Relaxed structures from a DFT study of interstitial H near the interface of amorphous Al2O3 on amorphous Si3N4

They can include metastable forms and reference structures, such as a clean host or a free molecule. Learned potentials proposed many of the starting structures, and made any amorphous part.

A periodic cell (Al52HN72O78Si54, charge -1), relaxed in r2SCAN:
257
Lattice="11 0 0 0 11 0 0 0 22.616" pbc="T T T"
Si 5.866 1.071 0.235
N 6.624 2.619 0.209
O 0.147 4.673 0.238
N 4.546 4.748 0.239
Si 0.901 6.139 0.159
N 10.768 1.867 0.438
N 0.126 10.173 0.427
O 0.019 7.45 0.537
Al 2.015 9.83 0.627
Si 6.018 4.133 0.75
Si 10.148 8.828 0.716
N 2.319 3.117 0.806
Al 8.846 2.319 0.967
O 8.648 0.516 1.104
Si 3.188 1.62 1.099
N 2.243 5.943 1.164
N 1.988 0.498 1.317
Si 3.182 4.518 1.266
Si 3.372 7.226 1.261
N 6.913 9.094 1.356
Si 0.332 0.571 1.542
N 8.787 5.993 1.645
N 6.128 0.531 1.826
N 2.574 8.608 1.795
Si 7.554 10.639 1.985
N 4.768 6.91 2.238
N 6.455 4.596 2.329
N 9.499 8.963 2.262
Si 5.88 8.282 2.481
N 4.003 1.677 2.619
Si 8.682 7.441 2.612
N 8.858 3.123 2.678
Si 8.167 4.701 2.657
N 3.72 4.372 2.951
Si 4.97 0.273 3.057
Si 5.117 5.404 3.133
N 4.811 9.481 3.112
N 10.942 0.244 3.176
N 7.124 7.449 3.336
Si 3.148 9.039 3.35
Si 9.711 10.084 3.623
Si 3.386 2.825 3.739
N 8.102 10.735 3.653
N 1.705 2.363 3.99
H 2.333 6.859 3.972
N 9.557 7.175 4.015
N 0.395 4.862 4.105
N 2.698 10.549 4.068
Si 1.351 0.669 4.159
Si 8.857 3.069 4.436
N 8.436 4.953 4.437
N 2.665 7.719 4.403
N 5.6 0.62 4.588
Si 10.197 5.778 4.687
Si 7.24 6.425 4.713
N 5.685 5.67 4.755
Si 7.222 0.401 4.997
Si 0.725 3.482 4.953
N 10.049 9.483 5.214
N 7.652 2.183 5.273
N 4.046 2.744 5.356
N 10.229 2.76 5.484
Si 9.369 7.933 5.551
N 1.156 0.227 5.819
Si 2.672 10.293 5.834
Si 4.874 1.324 5.934
N 7.67 7.475 5.994
Si 2.856 7.881 6.101
N 10.289 6.666 6.203
Si 5.155 5.62 6.376
N 7.217 10.298 6.37
N 1.509 3.704 6.475
Si 10.853 10.415 6.457
N 4.549 7.4 6.635
N 3.801 0.253 6.697
Si 3.188 3.451 6.681
Si 7.142 2.935 6.784
N 3.728 5.029 6.936
N 9.699 0.524 7.093
Si 7.207 8.658 7.12
N 6.044 1.655 7.193
Si 10.013 2.188 7.18
N 6.223 4.426 7.223
N 1.848 6.909 7.232
Si 0.181 6.591 7.594
Si 8.329 10.708 7.605
N 8.603 2.954 7.783
N 8.763 9.028 7.785
N 0.433 9.464 7.751
N 3.499 2.558 8.127
Si 0.885 3.958 8.081
Si 2.929 5.925 8.166
Si 4.511 8.068 8.204
Si 3.496 0.841 8.282
N 10.712 5.112 8.43
N 0.213 2.449 8.472
N 3.323 9.187 8.493
N 6.17 8.43 8.558
Si 10.141 8.902 8.737
Si 1.801 9.751 8.798
N 1.984 0.433 8.892
Si 6.247 1.19 8.855
Si 6.009 4.134 9.011
N 2.161 4.658 8.99
N 10.613 7.374 9.033
N 7.578 0.108 9.093
N 3.886 6.84 9.325
N 4.759 0.6 9.442
Si 8.287 3.337 9.447
N 7.483 4.918 9.524
N 6.71 2.641 9.557
Si 3.248 3.486 9.581
Si 1.127 1.642 9.718
Si 10.606 5.991 9.94
N 4.662 4.326 10.022
N 9.887 9.853 10.079
Si 6.193 8.521 10.298
N 1.513 9.235 10.415
Al 3.12 8.286 10.484
Si 8.358 10.423 10.491
N 2.292 2.564 10.65
N 9.339 3.179 10.805
O 6.272 6.83 10.848
Si 7.588 5.803 10.88
N 0.223 0.956 11.013
Al 4.493 5.885 10.974
O 9.237 6.005 11.006
N 4.761 9.191 10.973
Si 4.601 10.929 10.981
O 0.716 5.844 11.07
Si 0.26 10.169 11.057
N 7.489 9.099 11.225
Si 9.8 1.727 11.617
N 8.596 0.571 11.693
O 3.4 7.039 11.843
O 3.259 0.183 11.967
N 5.675 0.524 12.163
Al 9.269 4.357 12.23
Al 2.62 1.835 12.319
O 7.572 5.062 12.419
O 10.978 9.833 12.571
O 4.886 5.248 12.771
Al 0.95 5.851 12.775
Al 7.33 0.376 12.931
Al 7.25 8.521 12.992
O 3.968 2.823 13.103
O 9.86 2.415 13.218
O 10.526 4.835 13.305
O 1.932 4.463 13.366
Al 4.22 7.335 13.409
Al 4.673 10.289 13.377
Al 5.328 1.818 13.466
O 6.103 7.305 13.49
O 1.42 1.746 13.735
O 1.116 7.27 13.687
Al 6.414 5.552 13.792
O 8.846 8.304 13.811
Al 9.891 9.766 13.821
Al 0.517 3.386 13.899
Al 3.635 4.453 13.919
O 6.585 9.904 13.925
O 7.057 1.835 13.991
O 3.883 8.92 13.981
O 8.704 10.964 14.28
O 4.471 0.631 14.51
O 3.742 6.215 14.719
Al 8.784 1.779 14.839
Al 0.969 0.561 15.041
Al 0.854 8.218 15.037
O 0.214 9.871 15.023
O 5.911 4.326 15.146
O 7.826 6 15.064
Al 8.79 7.435 15.393
O 8.727 3.462 15.537
Al 7.432 10.302 15.58
O 10.482 1.297 15.719
O 0.51 3.622 15.692
O 3.37 3.715 15.662
O 10.503 7.372 15.954
O 2.306 0.157 16.109
Al 4.217 0.29 16.21
Al 7.433 4.596 16.154
Al 3.098 6.789 16.212
O 2.164 8.284 16.214
O 8.1 8.799 16.331
O 8.142 0.894 16.452
Al 4.924 3.491 16.51
O 6.001 10.701 16.514
O 1.764 5.701 16.632
Al 10.047 3.589 16.683
Al 1.949 3.938 16.677
O 4.848 1.787 16.924
Al 0.167 6.302 17.196
Al 6.604 1.347 17.319
Al 2.292 9.737 17.255
Al 9.9 0.811 17.357
O 6.777 3.221 17.352
O 9.787 5.197 17.408
O 6.833 5.685 17.548
O 4.203 6.813 17.576
O 3.942 10.119 17.584
O 9.587 2.484 17.989
O 4.526 4.205 18.11
O 9.559 10.191 18.068
Al 5.877 6.984 18.181
Al 8.219 8.951 18.223
O 1.513 3.401 18.308
O 6.378 8.614 18.289
O 0.479 0.797 18.362
Al 5.433 10.119 18.549
O 1.33 9.263 18.606
Al 6.313 4.367 18.761
O 0.765 6.425 18.833
O 8.974 7.432 18.811
O 6.717 0.401 18.854
Al 3.698 6.13 19.192
Al 9.226 5.736 19.329
Al 10.977 10.278 19.294
Al 1.479 1.893 19.421
Al 9.222 3.126 19.558
O 7.931 4.446 19.598
O 3.277 1.757 19.692
Al 4.02 3.34 19.654
O 10.364 4.429 19.803
O 5.416 6.102 19.773
O 3.115 7.655 19.869
Al 1.297 7.806 19.851
Al 1.11 4.793 19.95
O 2.954 4.767 19.992
O 8.015 9.42 20.091
O 4.569 10.134 20.113
O 5.707 3.397 20.177
Al 7.902 0.264 20.301
O 8.121 2.055 20.377
O 10.876 8.757 20.412
O 9.792 0.238 20.464
Al 9.228 8.14 20.592
O 1.402 0.502 20.702
Al 3.356 0.295 20.923
O 1.075 3.104 20.93
O 9.113 6.406 21.063
Al 4.13 8.636 21.06
Al 7.224 3.37 21.22
O 1.163 6.294 21.172
O 5.942 8.036 21.434
Al 10.938 0.478 21.715
O 2.856 9.68 21.744
O 6.774 0.017 21.796
Al 5.356 6.261 21.79
Al 7.08 9.189 22.149
O 6.86 5.202 22.185
O 8.812 3.687 22.282
O 3.906 7.313 22.314
O 8.885 8.713 22.28
N 4.211 1.1 22.421
Al 8.741 5.445 22.504
Si 0.826 3.185 22.589

A periodic cell (Al52HN72O78Si54, charge +1), relaxed in r2SCAN:
257
Lattice="11 0 0 0 11 0 0 0 22.616" pbc="T T T"
Si 0.893 6.206 0.142
Si 5.849 1.135 0.214
N 6.637 2.674 0.231
O 0.115 4.752 0.232
N 4.538 4.843 0.272
N 10.744 1.935 0.408
N 0.15 10.249 0.434
O 0.035 7.532 0.524
Si 10.167 8.906 0.701
N 2.29 3.23 0.772
Si 6.008 4.193 0.756
Al 2.028 9.907 0.75
Al 8.806 2.378 0.951
O 8.616 0.575 1.111
Si 3.19 1.757 1.058
N 2.212 6.041 1.183
N 1.996 0.623 1.34
Si 3.153 4.618 1.267
Si 3.325 7.32 1.409
N 6.978 9.082 1.422
Si 0.329 0.673 1.501
N 8.763 6.071 1.645
N 6.063 0.533 1.786
N 2.499 8.684 2.025
Si 7.514 10.707 1.984
N 6.437 4.666 2.344
N 9.541 9.021 2.263
N 4.715 6.996 2.401
N 4.066 1.895 2.535
Si 8.621 7.541 2.562
Si 5.881 8.333 2.556
N 8.848 3.202 2.683
Si 8.147 4.778 2.654
Si 4.886 0.4 3.041
N 3.667 4.492 2.966
N 10.941 0.35 3.139
N 4.857 9.572 3.148
Si 5.086 5.442 3.16
N 7.13 7.47 3.4
Si 3.208 9.284 3.463
Si 9.711 10.182 3.579
N 8.103 10.811 3.632
Si 3.385 2.947 3.71
H 10.574 7.714 3.741
N 2.885 10.959 3.888
Si 1.364 0.853 4.037
N 1.698 2.524 3.961
N 9.682 7.28 3.965
N 0.358 4.946 4.152
Si 8.883 3.095 4.423
N 8.426 5.08 4.435
N 5.616 0.741 4.535
Si 10.126 5.798 4.732
Si 7.154 6.408 4.743
N 5.653 5.611 4.796
Si 7.214 0.459 4.959
Si 0.724 3.572 4.979
N 2.745 8.799 5.112
N 10.07 9.517 5.137
N 7.681 2.224 5.276
N 4.028 2.802 5.347
N 10.241 2.801 5.487
Si 2.746 10.503 5.588
N 1.196 0.264 5.668
Si 9.317 8.05 5.718
Si 4.903 1.404 5.894
N 7.631 7.46 5.982
N 10.24 6.702 6.215
N 7.207 10.298 6.308
Si 10.912 10.441 6.339
Si 5.181 5.516 6.439
N 1.495 3.719 6.521
Si 2.955 7.831 6.478
N 3.839 0.281 6.618
Si 3.166 3.438 6.698
N 4.645 7.242 6.708
Si 7.188 2.919 6.807
N 9.745 0.51 7.015
N 3.77 4.955 7.068
Si 7.146 8.664 7.067
N 6.069 1.642 7.172
Si 10.043 2.172 7.173
N 1.843 6.728 7.23
N 6.281 4.385 7.265
Si 8.376 10.684 7.5
Si 0.169 6.491 7.574
N 8.834 8.96 7.553
N 0.464 9.431 7.601
N 8.633 2.892 7.816
N 3.199 8.977 7.831
N 3.503 2.522 8.126
Si 3.54 0.829 8.22
Si 0.873 3.914 8.15
Si 4.561 7.99 8.243
Si 2.92 5.832 8.263
N 0.255 2.365 8.475
N 10.687 5.065 8.47
N 6.197 8.413 8.556
Si 10.18 8.857 8.592
Si 1.84 9.646 8.628
N 2.058 0.314 8.814
Si 6.278 1.103 8.812
N 7.621 0.007 9.005
N 10.682 7.366 8.959
Si 6.045 4.055 9.053
N 2.141 4.587 9.087
N 4.784 0.474 9.369
N 3.82 6.875 9.387
Si 8.307 3.252 9.485
N 6.723 2.536 9.572
Si 3.264 3.418 9.603
N 7.51 4.813 9.59
Si 1.19 1.519 9.685
N 9.907 9.792 9.932
N 4.671 4.295 10.015
Si 10.581 6.04 9.956
Si 6.198 8.435 10.302
N 1.604 9.135 10.256
Si 8.384 10.329 10.421
N 2.336 2.437 10.633
Al 3.069 8.111 10.707
N 9.373 3.089 10.819
O 6.296 6.747 10.846
N 4.702 9.1 10.831
Si 7.673 5.75 10.908
O 9.213 6.224 10.915
Si 0.29 10.027 10.94
Si 4.59 10.846 10.945
N 0.272 0.814 10.97
Al 4.578 5.792 11.062
O 0.724 5.931 11.064
N 7.484 9.05 11.199
N 8.64 0.457 11.633
Si 9.848 1.603 11.555
O 3.256 0.101 11.921
O 3.444 6.898 11.954
N 5.684 0.434 12.122
Al 2.662 1.755 12.314
Al 9.232 3.999 12.44
O 7.679 4.987 12.444
O 10.943 9.542 12.394
O 4.981 5.158 12.804
Al 0.95 5.809 12.766
Al 7.367 0.314 12.88
Al 7.31 8.464 12.984
O 3.995 2.771 13.073
O 9.826 2.323 13.179
O 1.999 4.452 13.348
O 10.572 4.718 13.262
Al 5.362 1.771 13.426
Al 4.754 10.251 13.408
O 6.162 7.247 13.478
Al 4.3 7.272 13.488
O 1.44 1.709 13.704
O 1.163 7.204 13.702
Al 9.943 9.709 13.723
Al 6.499 5.496 13.824
O 8.881 8.259 13.81
O 7.099 1.792 13.91
Al 0.642 3.37 13.913
Al 3.691 4.404 13.937
O 3.924 8.879 13.923
O 6.623 9.855 13.895
O 8.754 10.909 14.23
O 4.495 0.607 14.487
Al 8.818 1.713 14.832
O 3.83 6.168 14.783
O 0.3 9.863 14.87
Al 1.011 0.538 15.043
Al 0.906 8.2 15.02
O 7.871 5.97 15.085
O 5.967 4.28 15.158
Al 8.829 7.417 15.409
O 8.762 3.426 15.485
Al 7.477 10.265 15.557
O 10.513 1.253 15.701
O 0.562 3.568 15.687
O 3.398 3.675 15.655
O 10.545 7.4 15.956
O 2.347 0.135 16.107
Al 4.264 0.269 16.205
Al 7.48 4.571 16.186
Al 3.118 6.764 16.248
O 2.215 8.282 16.201
O 8.117 8.774 16.331
O 8.176 0.867 16.419
O 6.038 10.69 16.449
Al 4.958 3.465 16.505
O 1.765 5.683 16.586
Al 10.077 3.581 16.65
Al 1.985 3.931 16.684
O 4.893 1.766 16.899
Al 0.185 6.299 17.185
Al 6.633 1.312 17.292
O 9.793 5.196 17.346
Al 2.34 9.723 17.266
Al 9.925 0.809 17.35
O 6.84 3.193 17.361
O 6.819 5.676 17.569
O 3.988 10.118 17.598
O 4.169 6.822 17.655
O 9.604 2.49 17.966
O 4.565 4.163 18.098
O 9.574 10.192 18.055
Al 5.865 6.974 18.229
Al 8.219 8.959 18.217
O 1.508 3.43 18.312
O 6.377 8.61 18.304
O 0.497 0.805 18.352
O 1.349 9.267 18.602
Al 5.433 10.107 18.623
Al 6.325 4.325 18.747
O 6.727 0.392 18.841
O 0.84 6.441 18.802
O 8.992 7.447 18.809
Al 3.673 6.223 19.296
Al 10.988 10.286 19.277
Al 1.489 1.913 19.405
Al 9.19 5.767 19.356
Al 9.228 3.148 19.532
O 7.926 4.463 19.609
O 3.278 1.791 19.679
Al 4.029 3.371 19.655
O 10.354 4.477 19.769
O 5.387 6.158 19.842
Al 1.112 4.81 19.907
Al 1.29 7.826 19.858
O 2.958 4.794 19.986
O 3.104 7.727 19.997
O 8.018 9.445 20.083
O 5.712 3.421 20.199
O 4.545 10.172 20.16
Al 7.913 0.287 20.295
O 9.804 0.26 20.447
O 8.133 2.083 20.38
O 10.879 8.785 20.412
Al 9.228 8.182 20.593
O 1.422 0.531 20.698
Al 3.344 0.354 20.944
O 1.046 3.143 20.91
O 9.096 6.456 21.074
Al 7.234 3.408 21.221
O 1.15 6.323 21.154
Al 4.123 8.712 21.17
O 5.939 8.098 21.476
Al 10.952 0.528 21.688
O 6.769 0.052 21.801
Al 5.349 6.337 21.837
O 2.899 9.775 21.889
O 6.853 5.262 22.212
Al 7.088 9.234 22.183
O 8.807 3.743 22.281
O 8.894 8.784 22.283
N 4.205 1.224 22.386
Al 8.733 5.495 22.508
O 3.941 7.455 22.493
Si 0.794 3.265 22.562

A periodic cell (Al52HN72O78Si54, charge -1), relaxed in r2SCAN:
257
Lattice="11 0 0 0 11 0 0 0 22.616" pbc="T T T"
Si 5.86 1.153 0.2
N 6.619 2.699 0.197
O 0.136 4.748 0.236
Si 0.893 6.214 0.165
N 4.538 4.862 0.271
N 10.772 1.943 0.419
N 0.157 10.251 0.424
O 0.031 7.547 0.524
Si 6.008 4.204 0.749
Si 10.149 8.925 0.681
N 2.313 3.235 0.782
Al 2.034 9.897 0.761
Al 8.852 2.396 0.943
O 8.639 0.6 1.005
Si 3.199 1.752 1.063
N 2.22 6.048 1.196
N 2.005 0.619 1.323
Si 3.167 4.626 1.289
N 6.916 9.169 1.334
Si 3.337 7.33 1.43
Si 0.341 0.663 1.516
N 8.758 6.038 1.546
N 6.129 0.616 1.779
Si 7.562 10.73 1.921
N 2.491 8.68 2.045
N 9.464 9.072 2.208
N 6.447 4.667 2.333
N 4.739 7.011 2.404
N 4.069 1.89 2.534
Si 8.772 7.474 2.53
Si 5.927 8.359 2.495
Si 8.168 4.795 2.611
N 8.885 3.228 2.668
Si 4.943 0.419 3.005
N 3.694 4.49 2.979
N 4.853 9.611 3.03
N 10.963 0.306 3.143
Si 5.114 5.456 3.18
N 7.211 7.445 3.262
Si 3.234 9.295 3.474
H 10.79 7.784 3.609
Si 9.703 10.149 3.605
N 8.151 10.909 3.554
Si 3.392 2.934 3.728
N 9.981 7.188 3.67
N 2.882 10.948 3.91
N 1.707 2.497 3.975
Si 1.364 0.825 4.066
N 0.426 4.923 4.266
Si 8.939 3.197 4.428
N 8.495 5.151 4.376
N 5.655 0.763 4.506
Si 10.222 5.899 4.692
Si 7.227 6.46 4.685
N 5.706 5.662 4.804
Si 7.301 0.641 4.866
Si 0.746 3.524 5.036
N 2.81 8.783 5.131
N 7.674 2.366 5.234
N 10.036 9.464 5.153
N 4.049 2.786 5.353
N 10.248 2.768 5.506
Si 2.745 10.481 5.608
N 1.183 0.227 5.683
N 7.568 7.645 5.837
Si 6.355 9 5.77
Si 4.927 1.381 5.886
Si 9.181 8.167 6.069
N 7.36 10.428 6.109
N 10.173 6.762 6.202
Si 10.889 10.409 6.368
Si 5.205 5.52 6.461
Si 2.996 7.831 6.53
N 3.842 0.285 6.62
N 1.526 3.64 6.557
Si 3.197 3.406 6.725
Si 7.191 2.931 6.818
N 4.623 7.17 6.823
N 9.723 0.462 7.066
N 3.788 4.924 7.076
N 6.093 1.622 7.158
Si 10.023 2.113 7.201
N 1.847 6.708 7.195
N 6.289 4.379 7.288
Si 0.165 6.499 7.534
Si 8.341 10.506 7.477
N 8.96 8.93 7.594
N 0.542 9.45 7.634
N 8.633 2.893 7.822
N 3.237 8.96 7.878
Si 3.566 0.816 8.235
N 3.549 2.508 8.16
Si 0.869 3.899 8.152
Si 2.93 5.838 8.259
Si 4.636 7.977 8.333
N 10.68 5.061 8.429
N 0.244 2.355 8.502
Si 10.261 8.867 8.626
Si 1.892 9.648 8.661
Si 6.309 1.053 8.8
N 6.113 8.468 8.814
N 2.092 0.321 8.856
N 10.765 7.358 8.959
N 7.635 10.96 8.985
Si 6.027 4.032 9.072
N 2.14 4.579 9.076
N 4.803 0.422 9.375
Si 8.29 3.239 9.487
N 3.765 6.865 9.463
N 6.714 2.505 9.564
Si 3.259 3.422 9.616
N 7.479 4.79 9.627
Si 1.193 1.519 9.698
Si 10.582 6.027 9.928
N 4.665 4.282 10.049
N 9.918 9.731 10.005
N 1.623 9.154 10.299
Si 6.124 8.46 10.44
Si 8.371 10.284 10.417
N 2.325 2.453 10.654
N 9.364 3.085 10.819
Al 3.056 8.103 10.778
Si 7.652 5.76 10.918
O 9.203 6.216 10.887
N 0.268 0.818 10.979
O 6.276 6.725 10.981
Si 0.3 10.033 10.973
Si 4.578 10.874 10.97
Al 4.554 5.798 11.075
O 0.695 5.88 11.068
N 4.663 9.126 11.178
N 7.459 9.074 11.298
Si 9.832 1.594 11.544
N 8.629 0.45 11.618
O 3.241 0.137 11.964
O 3.406 6.872 12.028
N 5.675 0.487 12.113
Al 2.645 1.782 12.335
Al 9.228 4.003 12.425
O 7.689 4.989 12.467
O 0.007 9.595 12.46
Al 7.339 0.282 12.849
O 4.971 5.136 12.827
Al 0.939 5.794 12.764
Al 7.284 8.454 13.032
O 3.98 2.761 13.122
O 9.808 2.321 13.184
O 10.555 4.714 13.277
Al 4.668 10.186 13.314
Al 5.343 1.736 13.443
O 1.978 4.436 13.361
Al 4.278 7.286 13.54
O 6.136 7.244 13.569
O 1.416 1.708 13.722
O 1.116 7.186 13.718
Al 9.927 9.701 13.73
Al 6.483 5.483 13.82
O 8.877 8.244 13.828
O 7.084 1.758 13.934
Al 0.61 3.361 13.918
Al 3.676 4.399 13.941
O 6.591 9.854 13.907
O 3.887 8.867 14.068
O 8.739 10.895 14.231
O 4.476 0.541 14.46
Al 8.79 1.703 14.815
O 3.799 6.147 14.804
O 0.257 9.848 14.923
Al 0.986 0.524 15.043
Al 0.875 8.19 15.032
O 7.869 5.954 15.102
O 5.95 4.272 15.168
Al 8.813 7.407 15.419
O 8.742 3.416 15.496
Al 7.447 10.26 15.536
O 10.495 1.255 15.702
O 0.539 3.575 15.696
O 3.374 3.663 15.663
O 10.522 7.383 15.975
O 2.323 0.124 16.105
Al 4.256 0.225 16.168
Al 7.456 4.555 16.181
O 2.161 8.258 16.237
Al 3.096 6.761 16.257
O 8.1 8.775 16.329
O 8.161 0.859 16.418
Al 4.936 3.446 16.495
O 6.028 10.666 16.473
O 1.754 5.671 16.615
Al 10.056 3.574 16.653
Al 1.968 3.919 16.688
O 4.879 1.742 16.861
Al 0.179 6.295 17.198
Al 9.907 0.806 17.343
Al 6.616 1.3 17.282
Al 2.314 9.72 17.263
O 6.819 3.178 17.361
O 9.787 5.189 17.372
O 6.803 5.668 17.564
O 3.969 10.094 17.58
O 4.155 6.822 17.657
O 9.593 2.485 17.971
O 4.548 4.149 18.086
O 9.566 10.193 18.059
Al 5.854 6.967 18.225
Al 8.204 8.963 18.202
O 0.485 0.807 18.349
O 1.504 3.416 18.315
O 6.364 8.602 18.302
O 1.347 9.279 18.621
Al 5.418 10.103 18.597
Al 6.31 4.318 18.736
O 6.709 0.388 18.834
O 0.815 6.447 18.821
O 8.98 7.45 18.783
Al 9.193 5.759 19.313
Al 3.665 6.224 19.295
Al 10.98 10.296 19.286
Al 1.481 1.91 19.405
Al 9.221 3.145 19.537
Al 4.013 3.368 19.644
O 7.92 4.461 19.586
O 3.271 1.786 19.677
O 10.352 4.468 19.773
O 5.376 6.146 19.83
Al 1.102 4.816 19.934
Al 1.281 7.832 19.87
O 2.947 4.796 19.98
O 3.095 7.722 20.002
O 8.008 9.448 20.068
O 4.527 10.168 20.142
O 5.696 3.416 20.182
Al 7.899 0.294 20.283
O 8.106 2.082 20.349
O 10.865 8.787 20.407
O 9.797 0.272 20.451
Al 9.218 8.177 20.57
O 1.408 0.532 20.694
Al 3.338 0.35 20.948
O 1.06 3.148 20.919
O 9.096 6.449 21.029
Al 7.217 3.408 21.202
O 1.148 6.33 21.171
Al 4.12 8.713 21.168
O 5.929 8.093 21.434
Al 10.943 0.537 21.701
O 6.752 0.071 21.76
Al 5.343 6.342 21.837
O 2.888 9.771 21.884
Al 7.075 9.248 22.135
O 8.819 3.725 22.226
O 6.845 5.254 22.169
O 8.889 8.782 22.248
N 4.208 1.217 22.384
Al 8.717 5.477 22.445
O 3.947 7.47 22.504
Si 0.82 3.267 22.575
